Computed values

Within r²SCAN, Cu6Ge19O32 (space group P2/m) (wavelength: 555, thickness: 200) is found to have a least plasma energy over polarisations of 0.16 eV, a ratio of the second-greatest to the greatest of the three principal plasma energies of 0.85, a reflectance at 555 nm of 31 %, a plasmonic quality −ε1/ε2 at 555 nm of 0.00, a lightness L* of 62 and a redness a* of 3.
Within PBEsol, wurtzite FeN is found to have a density of 6.33 g/cm³, an energy above competing phases of 117 meV/atom and a states at Fermi level of 0.58 per eV per atom.
LaAl4Sb5 (space group P3m1) was studied in r²SCAN, where its volume equals 31 Å³ per atom.
Within r2SCAN+U, monoclinic Ba4FeO12SrTa2 (space group Cm, monoclinic) is found to have a density of 6.87 g/cm³.
Within r2SCAN+rVV10, the (010) surface of CdAlSbSe (space group Pmn21) is found to have a surface energy of 0.4 J/m².
Within phonons at Γ and the response to a field (r2SCAN+rVV10), monoclinic PbSe2Sn (space group P2_1/c, monoclinic) (temperature: 600, bands: hse06, carriers: electrons, doping: 19) is found to have a static permittivity, as AMSET was given it of 38.3 and a polar phonon's effective energy of 18 meV.
Within r²SCAN, a (110)-oriented tetragonal AlN3Ti3V2 surface (space group P4/mmm, tetragonal) is found to have a surface energy of 1.7 J/m².
Within r2SCAN+rVV10, the (40-1) surface of Bi2Mo3Te3 (space group C2/m) is found to have a surface energy of 0.3 J/m².
rock-salt HoS was studied in r²SCAN, where its density equals 7.98 g/cm³, its energy above competing phases equals -27 meV/atom and its states at Fermi level equals 0.42 per eV per atom.
trigonal Al7Au2N7 (space group P3m1, trigonal) was studied in r²SCAN, where its density equals 6.16 g/cm³, its energy above competing phases equals 120 meV/atom, its cohesive energy equals 5.40 eV/atom and its states at Fermi level equals 0.04 per eV per atom.
Within r²SCAN, Sc3Bi2Se (space group Fddd) is found to have a net moment of 0.0 μB per atom.
Within r²SCAN, cubic Cs8Sb4Sn (space group Fd-3m, cubic) is found to have a bulk modulus of 10 GPa.
Within r²SCAN, monoclinic Cs5F10Nb3O10Ta2 (space group Cm, monoclinic) is found to have a volume of 18 Å³ per atom.
Within r2SCAN+rVV10, 3C-CSi (space group F-43m, cubic) (temperature: 300) is found to have a lattice thermal conductivity in its best direction at 300 K by the Boltzmann equation in r2SCAN of 501.21 W/(m K), a mean lattice thermal conductivity with one isotope of each element at 300 K by the Boltzmann equation in r2SCAN of 585.29 W/(m K), a share of the heat-carrying phonons' scattering that is by four-phonon collisions at 300 K by the Boltzmann equation in r2SCAN of 1.4 %, a free path beyond which half of the heat is carried at 300 K by the Boltzmann equation in r2SCAN of 517.3 nm, a lattice thermal conductivity along a at 300 K by the Boltzmann equation in r2SCAN of 501.21 W/(m K) and a lattice thermal conductivity along b at 300 K by the Boltzmann equation in r2SCAN of 501.21 W/(m K). Experiment gives it a thermal conductivity of 490 W/(m K) (β (3C), single crystal, 300 K).
a (10-14)-oriented rhombohedral CdCu20Mg4Zn15 surface (space group R-3m, rhombohedral) was studied in r²SCAN, where its work function equals 4.0 eV.
Cd4SbP3 (space group Pc) (temperature: 600, bands: hse06, carriers: holes, doping: 19) was studied in derived from AMSET without the carriers' screening of phonons (r2SCAN's bands fitted to HSE06's, with spin-orbit coupling), and from the phonons' Boltzmann equation (r2SCAN+rVV10), where its peak figure of merit with holes at 600 K for the lattice scaled from 300 K equals 1.08.